Calculated properties

| Crystal | Symmetry | Case | Method | Remark | Result |
|---|---|---|---|---|---|
| reactant complex of the gas-phase ligand exchange CuCl + Al(N(CH3)2)3 → Cu(N(CH3)2) + Al(N(CH3)2)2Cl | - | singlet | ωB97X-D3(BJ) | - | Al–Cl distance (bond formed in the reaction) 4.21 angstrom; Mayer bond order (MBO) of the Al–Cl bond created during the reaction 0.02 |
| tetragonal STO | I4/mcm, tetragonal | Cu_Ti defect, charge -2, spin 1/2, about C1 symmetry, nucleus: Ti with 6 O at 1.80 to 2.06 Å, 3.86 Å from the atom with the most spin | PBEsol on HSE06 geometries | not checked against measurements; some of the distortion may be the host's own | nuclear quadrupole coupling constant CQ of ⁴⁷Ti -17.0 MHz |
| aqueous SiH₂(SiH₃)-H + HF₂⁻ reaction (Si-H cleavage, Si cluster model) | - | 3 further explicit waters, etchant at 1 mol/L, associative path | ωB97M-V/SMD//B3LYP-D4 | this method missed its lab check | Gibbs free energy of activation ΔG‡ at 25 °C for the greatest climb from the reactants or any previously reached minimum 72.4 kJ/mol; common logarithm of the transition-state theory (TST) rate per bond per second in 1 molar etchant at 25 °C 0.1; log_10 of the per-bond second-order Eyring rate constant (M⁻¹ s⁻¹) at 25 °C in the dilute limit 0.1 |
| acid hydrolysis of the V–O bond in the V₂O₅ cluster model VO(OH)₂-OVO(OH)₂ by aqueous H₃O⁺ | - | 3 further explicit waters, etchant at 1 mol/L, hydrolysis | LC-ωPBE-D3(BJ)/SMD//B3LYP-D4 | this method missed its lab check; probably too high, as the hydronium must stay beside the bond; includes the metal's uptake of water; the metal may hold too few waters; forms with a further bridge, which can be much lower, were left out | G_rel of the reactant complex (RC) at 25 °C, with the infinitely separated reactants set to zero 54.3 kJ/mol; Gibbs free energy of activation for V–O bond cleavage at 25 °C relative to the separated reactants 68.6 kJ/mol; ΔG(separated reactants → product complex) at 25 °C 56.8 kJ/mol |
| free-standing (01-11) film of 6 cation layers cut from hexagonal (P-3m1) La2O3 | - | indexed on a 3.9 × 3.9 × 6.1 Å cell, 2×1 cell, with 1 × (O replaced by 2 F) on each face per 55 Å² cell | r2SCAN+rVV10 | not checked against measurements | tensile (+) or compressive (−) surface stress along the cell's 7.86 Å axis 1.04 N/m; in-plane surface stress normal to the 7.86 Å lattice vector (positive = tensile) 0.72 N/m; magnitude of the surface shear stress along the 7.86 Å cell edge 0.22 N/m |
| gas-phase reaction WOI2 → WOI + I | - | - | optB88-vdW//PBE0-D3(BJ) | not checked against measurements | enthalpy of reaction at 298 K 324.7 kJ/mol |
| aqueous half-reaction [CuO(H2O)4]⁺ + H2O + H⁺ + e⁻ ⇌ [Cu(OH)(H2O)5]⁺ | - | - | ωB97M-V/SMD//B3LYP-D4 with no outer waters | this method missed its lab check; the method's mean absolute error on like measurements is 0.49 V | E° vs SHE 2.40 V |
| amorphous In-Ga-Zn oxide (In:Ga:Zn = 5:1:3) | - | Zn atom (bonded to 4 O at 1.92 to 2.01 Å), defect-free, quenched sample 1 | LAK on r2SCAN geometries | such values missed their lab check; a learned potential made the glass; the sign means little, as η is near 1 | C_Q(⁶⁷Zn) 16.4 MHz |